Computed values

We ran HSE06 on a 2D slab of monoclinic CoTeBr in C2/m, monoclinic (3-layer) and found that its computed direct gap E_g,dir is 1.783 eV.
We ran LDA on the (100) surface plane of monoclinic Ca3Cu2Al7 in C2/m, monoclinic (9.0-Å-thick slab) and found that its workfunction is 3.6 eV.
When the neutral titanium vacancy (V_Ti) (site 3 of 3) in tetragonal TiCu2Al in P4mm, tetragonal (48-atom supercell, referenced to the pure elements) is calculated with PBEsol, the energy of formation is 3.0 eV.
We ran r²SCAN on the (100) surface plane of tetragonal PdPtGe in P4/nmm, tetragonal (9.6-Å-thick slab) and found that its mean NN distance is 2.443 angstrom, its slab thickness d between the centres of the outermost atoms is 7.936 angstrom and its closest atom–atom distance is 2.398 angstrom.
We ran optPBE-vdW on tetragonal CoNi2Zn in P4/mmm, tetragonal and found that its computed band gap is 0.0 eV.
We ran HSE06 on a germanium substitutional on magnesium (Ge_Mg) in antifluorite Mg2C (substituted fraction x = 1/32) and found that its computed energy gap between occupied and unoccupied states is 0.000 eV.
We ran AK13 on an antimony substitutional on selenium (Sb_Se) in monoclinic K2HgSeTe in P2_1/m, monoclinic (substituted fraction x = 1/6) and found that its computed widest band gap in the vicinity of the Fermi level is 1.605 eV and its computed energy gap between occupied and unoccupied states is 1.605 eV.
We ran r²SCAN on monoclinic Mn2FeCoC4 in C2, monoclinic (remark: doubtful) and found that its volume per atom is 10 Å³/atom.
When the (100) surface plane of zircon-type LuVO4 (3.5-Å-thick slab) is calculated with HISS+SOC (remark: doubtful: it includes the strain energy of another functional's geometry), the E_surf is 0.7 J/m^2.
We ran HSE12s on hexagonal Y3PtPd2In3 in P-62m, hexagonal and found that its electronic DOS in a window of about ±0.2 eV centered on the Fermi energy is 0.640 states/eV per atom.
We ran LDA on a neutral copper-on-nickel antisite (Cu_Ni) in cubic Ni2CuSb in Fm-3m, cubic (calculated in a cell of 32 atoms) and found that its electronic DOS in a window of about ±0.4 eV centered on the Fermi energy is 0.498 states/eV per atom.
When WC-type NbN is calculated with PBEsol, the electronic DOS in a window of about ±0.4 eV centered on the Fermi energy is 0.157 states/eV per atom.
When orthorhombic SnSiO4 in C222_1, orthorhombic is calculated with PBEsol, the bulk modulus B_0 is 10 GPa.
When the (001) surface plane of monoclinic MgY2F8 in C2/m, monoclinic (12.9-Å-thick slab) is calculated with WC, the ionization potential is 7.8 eV.
When orthorhombic La2Cu3Ga in Fmmm, orthorhombic is calculated with r²SCAN, the ΔH_f is -0.3 eV/atom.
We ran HSE06@PBE on the (0001) surface plane of ilmenite-type ZnSnO3 (9.4-Å-thick slab) and found that its ionization potential is 8.2 eV.
We ran r2SCAN+D4 on a neutral lanthanum interstitial (La_i) in tetragonal La2AuGa7 in P-4m2, tetragonal (30-atom supercell, referenced to the pure elements) (remark: doubtful: it includes the strain energy of another functional's geometry) and found that its energy of formation is 3.4 eV.
When a 2D slab of monoclinic SnPtSSe3 in Cm, monoclinic (1L nanosheet) is calculated with LDA (remark: doubtful), the CBM depth below vacuum is 5.0 eV.
We ran WC on a manganese substitutional on zinc (Mn_Zn) in LiNbO3-type ZnGeO3 (substituted fraction x = 1/8) and found that its computed energy gap between occupied and unoccupied states is 0.086 eV.
When RuCo2Al in Fm-3m is calculated with r²SCAN, the volume per atom is 12 Å³/atom.
When tetragonal W4Co8Ni3Pt in I4/mmm, tetragonal is calculated with MACE-MPA-0 (machine-learned potential), the Voigt–Reuss–Hill shear modulus is 138.5 GPa, the E_Hill is 353.5 GPa, the highest zone-center phonon frequency of the computed cell is 278.4 cm-1, the mixing energy relative to WCo2Pt and WCo2Ni in the P4/mmm structure is 5.492 meV/atom, the polycrystalline Poisson's ratio ν (Hill average) is 0.276 and the longitudinal wave velocity of the polycrystalline aggregate is 5.739 km/s.
We ran r²SCAN on the (100) surface plane of tetragonal MgMnPd6 in I4mm, tetragonal (9.7-Å-thick slab) (remark: doubtful: it includes the strain energy of another functional's geometry) and found that its E_surf is 1.6 J/m^2.
We ran BLYP on the neutral lithium interstitial (Li_i) in trigonal K2MgCoH6 in P-3, trigonal (30-atom supercell, referenced to the pure elements) (remark: doubtful: it includes the strain energy of another functional's geometry) and found that its energy of formation is 1.0 eV.
We ran HSE12+SOC on the (11-20) surface of Ba2PI in R-3m (11.7 Å film) and found that its CBM depth below vacuum is 1.6 eV.
We ran mBEEF on the (0001) surface plane of rhombohedral Sc3S2 in R-3c, rhombohedral (8.8-Å-thick slab) (remark: doubtful: it includes the strain energy of another functional's geometry) and found that its E_surf is 1.1 J/m^2.
We ran HISS+SOC on Nb2O3 in C2/c and found that its electronic DOS in a window of about ±0.2 eV centered on the Fermi energy is 0.117 states/eV per atom.
In experiments on Au2Al (γ), the formation enthalpy is -104.7 kJ/mol. We ran HSE06 on orthorhombic Au2Al in Pnma, orthorhombic (remark: doubtful: it includes the strain energy of another functional's geometry) and found that its ΔH_f is -0.3 eV/atom.
We ran r2SCAN+rVV10 on monoclinic Ag2Sn3Se8 in C2/m, monoclinic and found that its ΔH_f is -0.2 eV/atom.
We ran mBEEF on a germanium substitutional on tin (Ge_Sn) in a sheet of SnPtO4 (Ge doping level: 16.7%) and found that its CBM depth below vacuum is 5.3 eV.
We ran PBEsol on the (110) surface of Ta5Pt in C2/m (9.5 Å film) and found that its workfunction is 3.8 eV.
Experimentally, bulk CuSbS2 (Pnma) has a band gap of 1.5 eV. We ran HSE06 on the (110) surface plane of monoclinic CuSbS2 in C2/c, monoclinic (9.8-Å-thick slab) and found that its computed band gap is 0.9 eV.
When a phosphorus substitutional on boron (P_B) in hexagonal MgB2 (substituted fraction x = 1/48) is calculated with HSE06, the electronic DOS in a window of about ±0.4 eV centered on the Fermi energy is 0.174 states/eV per atom.